Calculated properties

* AuBe5 in F-43m: r2SCAN meta-GGA mass per unit volume 7.09 g/cm^3, cohesive energy per atom 3.83 eV per atom, DOS at EF 0.15 per eV per atom
* K4Na2S3 in Ama2: HSE06 hybrid DFT calculated band-gap energy 3.2 eV
* NO in P2_1/m: r2SCAN+D4 net spin moment 0.0 μB per atom
* Pd2GaSn in Pmc2_1: r2SCAN meta-GGA mass per unit volume 9.42 g/cm^3, cohesive energy per atom 4.10 eV per atom, DOS at EF 0.317 per eV per atom